monolayer graphene in vacuum, one impact of a neutral 25 eV Ar atom, incidence: normal, impact parameters: 0.76 Å and 0.86 Å (two first-layer C atoms), slab temperature: 0 K, depth origin: topmost host atom, positive downward
functional: r2SCAN molecular dynamics
remark: one trajectory, not a mean
potential energy change ΔV at 74.2 fs along the trajectory: 11.05 eV
potential energy change ΔV at 99.3 fs along the trajectory: 11.62 eV
potential energy change ΔV at 140.9 fs along the trajectory: 9.07 eV

gaseous Co(CO)2(NO)(OH2), name: aquadicarbonyl(nitrosyl)cobalt
functional: CCSD(T)//ωB97X-D3(BJ)
remark: not checked against measurements
first vertical ionization energy: 7.58 eV
adiabatic ionisation potential (AIP): 7.06 eV
electron affinity at the fixed neutral geometry: 0.39 eV
AEA to a weakly bound anionic complex of fragments: 1.59 eV
negative-ion vertical detachment energy (ion made up of loosely held fragments): 2.73 eV

an extra O atom in amorphous Mo2C, in one cell, at the most stable site, with nearby atoms Mo 2.05, Mo 2.06, Mo 2.10, Mo 2.11 Å away, without zero-point energy
functional: RPBE on rescaled r2SCAN geometries
remark: not checked against measurements; a most stable site has a host atom moved to another place, and a lower one may have been missed; a learned potential made the glass
lowest site solution energy per atom referenced to gaseous O₂ in its triplet state: -1.92 eV

WN [Pm3̄m], bismuth substitutional on tungsten
functional: PBEsol on r2SCAN geometries
remark: not checked against measurements
solution energy of Bi relative to bulk Bi and bulk W: 6.33 eV

O vacancy with 2 N in place of 2 O beside it near the interface of orthorhombic Hf0.5Zr0.5O2(100) on amorphous Al2O3, within non-crystalline Al₂O₃, 0.7 Å from interface no. 1
functional: HISS
remark: one site in one model; a metastable level in HSE06; the same calculation in HSE06 missed its lab check
ε(+2/+1) − E_VBM (orthorhombic Hf₀.₅Zr₀.₅O₂): 3.26 eV
ε(+1/0) − E_VBM (orthorhombic Hf₀.₅Zr₀.₅O₂): 3.00 eV

F diffusion along the coincidence interface of Rh(111) with two sheets of graphene, supercell with 13:16 surface unit cells, rotation angle 13.9°, in-plane strains in graphene of -1.6% and -1.6%
functional: r2SCAN+rVV10
remark: the same calculation in r2SCAN missed its lab check; an idealized interface
interstitial F migration energy along [1̄01]: 0.42 eV
interstitial F migration energy along [12̄1]: 0.42 eV

gaseous BS, name: boron monosulfide
functional: binary-encounter-Bethe (BEB) theory on Hartree-Fock orbitals with an ωB97M-V threshold
remark: not checked against measurements
electron-impact TICS at 12 eV: 0.209 Å²

baddeleyite-type HfO₂, calcium substitutional on hafnium complexed with a nitrogen substitutional on oxygen, charge 0, spin 1/2, on the O site with 3 Hf at a mean 2.08 Å, about C1 symmetry, nucleus: N with 1 O at 1.37 Å, 2 Hf at 2.28 to 2.40 Å and 1 Ca at 2.43 Å, part of the defect and with the most spin
functional: HSE06
nitrogen-14 hyperfine interaction tensor eigenvalue closest to zero: -7.67 MHz
intermediate-magnitude principal value of the ¹⁴N hyperfine tensor: -11.0 MHz
¹⁴N hyperfine A-tensor eigenvalue with the largest absolute value: 101 MHz
core polarisation term of the ¹⁴N isotropic HFCC: -36.8 MHz

MgO, aluminum substitutional on magnesium complexed with a titanium substitutional on magnesium, charge +1, spin 1, about C2v symmetry, nucleus: Mg with 6 O at 2.09 to 2.30 Å, 2.98 Å from the atom with the most spin, mean of 2 alike
functional: DD-PBE0 on HSE06 geometries
C_Q(²⁵Mg): 6.02 MHz
local spin population from Voronoi analysis: 0.010 electrons

ordered Hf₀.₅Zr₀.₅O₂ [P1̄], interstitial cobalt, alloy with ordered site occupancies
functional: r2SCAN with HSE06 band edges
remark: a lower state may be missing; less sure for a partly filled d or f shell; a charge may not be stable; an unsure finite-size correction; the carriers may be the host's own; the host's gap may be too narrow
charge-state transition level (4+/3+) referenced to the VBM: 0.23 eV
charge-state transition level (4+/3+) under the CBM: 5.14 eV

α-Al₂O₃ [R3̄c], manganese substitutional on aluminum, charge -1, spin 5/2, about C3 symmetry, nucleus: Al with 6 O at 1.90 to 1.93 Å, 2.76 Å from the atom with the most spin
functional: HSE06
remark: the isotropic part lacks core polarization
principal ²⁷Al hyperfine coupling of smallest magnitude: -1.26 MHz
intermediate-magnitude principal component of A(²⁷Al): -1.26 MHz
principal ²⁷Al hyperfine coupling of largest magnitude: 1.33 MHz

amorphous oxide of In and Zn in the atomic ratio 1:2, O atom (bonded to 2 In and 2 Zn; 2.92 Å from the defect) at an O vacancy holding one H (charge +1; as H on metal; the missing O was bonded to 1 In and 3 Zn; nearest metals Zn at 1.7 Å, In at 1.9 Å, Zn at 2.2 Å, Zn at 2.7 Å and In at 3.3 Å)
functional: HSE06 on r2SCAN geometries
remark: such values missed their lab check; a learned potential made the glass
¹⁷O quadrupolar coupling constant C_Q: 1.64 MHz

Al- and Cl-doped o-Hf₀.₅Zr₀.₅O₂ (Pca2₁), Al on 6.25% of cation sites and Cl on 3.12% of anion sites, 0 GPa, Hf₁₅Zr₁₅Al₂O₆₂Cl₂ quasirandom supercell, single configuration
functional: HSE06
remark: not checked against measurements; uncertain, as one strain is very soft
isotropic aggregate bulk modulus, (K_V + K_R)/2: 157 GPa
G_H: 88 GPa

formation of 2 O* from surface-bound O₂ on the (211) facet of Rh with 1.7 Cp rings per nm² already adsorbed, A = 1.78 nm²
functional: rev-vdW-DF2
remark: this method missed its lab check on clean surfaces' barriers; the search may have missed a lower arrangement of the layer; the clean surface's value is doubtful; the clean surface's cell may differ in width
TS energy shift, covered minus clean surface, gas-referenced: -0.20 eV

bixbyite In2O3 [Ia-3], Cr on In's site, C2-symmetric In site, neutral, 3 unpaired electrons, 1e20 defects/cm³
functional: HSE06 (partly with r2SCAN force constants) + T-matrix and Boltzmann transport
remark: the same calculation in r2SCAN missed its lab check; leaves out scattering by the defect's spin or reorientation
k_L (T = 300 K, boundary scattering length 20 nm): 3.65 W/(m·K)
k_L (T = 300 K, boundary scattering length 100 nm): 5.99 W/(m·K)
k_L (T = 300 K, boundary scattering length 1000 nm): 9.93 W/(m·K)

amorphous phase of In-Ga-Zn-O with 3:1:1 cation stoichiometry, Ga atom (bonded to 4 O; 3.16 Å from the defect) at an O vacancy (charge 0; the missing O was bonded to 2 In, 1 Ga and 1 Zn; nearest metals Ga at 1.4 Å, In at 2.0 Å, In at 2.2 Å, Zn at 2.6 Å and Ga at 3.2 Å)
functional: HSE06 on r2SCAN geometries
remark: such values missed their lab check; a learned potential made the glass; it may ionize in a larger cell
⁷¹Ga C_Q: -12.9 MHz

the fourth intermediate in the aqueous cleavage of the B-N bond of B(NH2)2-NHB(NH2)2 (a cluster model of boron nitride) by HF with H3O⁺, 3 further explicit waters, etchant at 1 mol/L, its parts already together, associative path; at this point: adduct
functional: ωB97M-V/SMD//B3LYP-D4
Wiberg bond order between the central B and the leaving N: 0.67
IAO net charge q(B) of the central atom: 0.88 e
IAO atomic charge on the departing N atom: -0.71 e
B–F Wiberg index for the newly created bond: 0.73

W adatom on Nb(100)
functional: transition-state theory on r2SCAN+rVV10
remark: this method missed its lab check on barriers; the program warned about an electronic state
hop frequency per pathway in the easiest direction at 25 °C: 1.8e-10 s⁻¹
hop frequency per pathway in the easiest direction at 100 °C: 5.5e-06 s⁻¹
hop frequency per pathway in the easiest direction at 250 °C: 0.69 s⁻¹
hop frequency per pathway in the easiest direction at 400 °C: 460 s⁻¹

ZrSi₂ [Cmcm], C49 structure, axes c < a < b, in shear on (100) along [001], other stresses relaxed
functional: r2SCAN
ε_⊥ (normal to the slip plane) at shear strain γ = 1.4%: 0.0 %
ε_⊥ (normal to the slip plane) at shear strain γ = 3.5%: 0.2 %
ε_⊥ (normal to the slip plane) at shear strain γ = 7%: 0.6 %
ε_⊥ (normal to the slip plane) at shear strain γ = 10.5%: 1.4 %

Si2CN4 [Aea2], Rh on Si's site
functional: r2SCAN
remark: the spin is unsure
unpaired-spin count for q = +2: 1
unpaired-spin count for q = +1: 0.0
unpaired-spin count for q = 0: 1
unpaired-spin count for q = -1: 0.0
unpaired-spin count for q = -3: 2
unpaired-spin count for q = -4: 1

CaF₂ (111), reaction Ca(HCOO)2* → Ca vacancy + Ca(HCOO)2(g) at a top Ca atom (originally bonded to 7 F), cell area 1.52 nm²
functional: ωB97M-V//r2SCAN+rVV10
remark: not checked against measurements
energy to desorb the etch product: 5.54 eV

adsorbate-free β-Si₃N₄(0001), F atom (in CHF; bonded to C) of reacted CHF3 (split into CHF (on N) and 2 × F (on Si)), surface concentration Γ = 0.67 nm⁻²
functional: r2SCAN on r2SCAN+rVV10 geometries
remark: the surface is metastable, as it has a lower form; other products may be lower
net Bader charge of the fluorine atom in the ground state: -0.65 e

amorphous-phase InGaZnO₄, Ga atom (neighbours O at 1.80, 1.81 and 1.94 Å; nearest metal Zn at 2.89 Å; 1.78 Å from the defect) with the most spin in its sphere at an O vacancy holding one H (charge 0; as H on metal; the missing O was bonded to 2 Ga and 1 Zn; nearest metals Ga at 1.7 Å, Ga at 1.8 Å, Zn at 2.0 Å, Zn at 3.8 Å and In at 3.8 Å)
functional: LAK on r2SCAN geometries
remark: not checked against measurements; a learned potential made the glass; it may ionize in a larger cell; the isotropic part lacks core polarization; this form is never the stable one in HSE06
isotropic hyperfine parameter for ⁶⁹Ga: 2240 MHz
gallium-69 principal hyperfine value of least magnitude: 2162 MHz
gallium-69 principal hyperfine parameter A of intermediate magnitude: 2165 MHz
largest-magnitude principal value of the ⁶⁹Ga hyperfine tensor: 2395 MHz

hydroxyl-covered anatase TiO₂(001) with a terminal OH density of 4.7 × 10¹⁴ cm⁻², C atom (in C6H16N2Ti; bonded to 2 H, N and C; one of 2 alike) of the adsorbed product of the step O-H* + O-Ti(NEtMe)3* → (O)2Ti(NEtMe)2* + HNEtMe (earlier: Ti(NEtMe)4 binds at O-H and loses NEtMe as HNEtMe), surface concentration Γ = 0.78 nm⁻²
functional: PBEsol ΔSCF on r2SCAN+rVV10 geometries
remark: its lab check passed, but had no case like this; the real surface's full reconstruction is left out; the product may have lower forms
C 1s core-level binding energy (CLBE, from the surface's pre-adsorption vacuum level, aligned to one measured peak): 290.99 eV

Co [Fm3̄m], freestanding 4 nm (111) film, 20-layer slab at 300 K, current in the [101̄] direction, from site projections within atomic spheres
functional: PBEsol
remark: a lower magnetic state may have been missed
G_surf/G_total (ballistic, surface states having over 75% of their weight within 5 Å of the surface): 0.0 %

SiO₂-on-Si₃N₄ structure, N atom (bonded to 3 Si at 1.67 to 1.79 Å; 3.3 Å from the defect's centre; 4.1 Å into the amorphous Si3N4 from the interface) at a Si dangling bond (backed by three N) with B in place of the Si (charge 0; 6.6 Å into the amorphous Si3N4 from the interface) in a stack
functional: PBEsol ΔSCF on HSE06 geometries
remark: atoms' shifts narrowly missed their lab check; one small model of the interface
N 1s core-level shift relative to the same atom in the defect-free structure: -0.03 eV
N 1s core-level shift in the initial-state approximation, with respect to the same atom in the absence of the defect: -0.04 eV
final-state relaxation contribution to the N 1s BE shift vs. the same atom with no defect: 0.01 eV

SrTiO₃(001) (tetragonal, TiO₂-terminated), starting from the bare surface, with 0.8 O per square nanometre exchanged for 2 F apiece, reaction O(surface) + F2(g) → 2 F(surface) + 1/2 O2(g), cell area 1.21 nm²
functional: r2SCAN+rVV10
remark: not checked against measurements
mean energy change of the reaction on going from zero to this coverage: -5.76 eV

CN/Ir(100), A = 1.19 nm²
functional: RPBE//rev-vdW-DF2
ΔE_f per adsorbate at θ = 10.1 nm⁻² (ref. CH₄(g), NH₃(g), H₂(g)): 3.08 eV
ΔE_f per adsorbate at θ = 11.8 nm⁻² (ref. CH₄(g), NH₃(g), H₂(g)): 3.40 eV
ΔE_f per adsorbate at θ = 13.4 nm⁻² (ref. CH₄(g), NH₃(g), H₂(g)): 3.62 eV

cubic Y₂O₃, bismuth substitutional on yttrium, 6-fold O-coordinated Y site, mean distance 2.28 Å, total magnetic moment 0 μB for q = 0 and 1 μB for q = -1
functional: DD-r2SCAN
remark: one charge is never the lowest (negative U); the host also self-traps holes; such values missed their lab check
luminescence band width at 0 K for capture of a hole by the defect with charge -1: 0.49 eV

H-terminated Ge(110) (one H per surface Ge atom), etch step (*Ge)(*GeH)2Ge(CH3) + HF(g) → (*Ge)(*GeH)GeF(CH3) + *GeH2 (HF breaking the Ge-Ge chain bond), in-plane cell area of 1.36 nm²
functional: r2SCAN+rVV10
outward dipole moment of the cell at the TS relative to the unreacted surface: -0.04 e Å
Hirshfeld (stockholder) charge of the reacting fluorine atom in the activated complex: -0.29 e
Hirshfeld (stockholder) charge of the reacting hydrogen atom in the activated complex: -0.03 e
out-of-plane dipole change per cell with the reaction products still adsorbed (relative to the surface before reaction, positive outwards): -0.05 e Å

amorphous In-Ga oxide (In:Ga = 1:2), O atom (bonded to 1 In and 2 Ga; to 1 In and 3 Ga without the defect; 3.20 Å from the defect) at an O vacancy (charge +2; the missing O was bonded to 2 In and 1 Ga; nearest metals In at 2.1 Å, Ga at 2.2 Å, In at 2.5 Å, In at 2.9 Å and In at 3.1 Å)
functional: HSE06 on r2SCAN geometries
remark: such values missed their lab check; a learned potential made the glass; includes a lasting rearrangement of the glass; the sign means little, as η is near 1
¹⁷O quadrupolar coupling constant C_Q: 3.96 MHz

amorphous phase of In-Ga-Zn-O with 3:2:1 cation stoichiometry, O atom (neighbours Zn at 1.89 Å (which has 4 O), In at 2.02 Å (4 O), In at 2.11 Å (5 O); 3.56 Å from the defect) at an O vacancy holding one H (charge +1; as H on metal; the missing O was bonded to 1 In, 2 Ga and 1 Zn; nearest metals Ga at 1.8 Å, In at 2.0 Å, Ga at 2.6 Å, Zn at 3.1 Å and Ga at 3.2 Å)
functional: LAK on r2SCAN geometries
remark: such values missed their lab check; a learned potential made the glass
¹⁷O quadrupolar coupling constant C_Q: 4.01 MHz
EFG tensor asymmetry: 0.67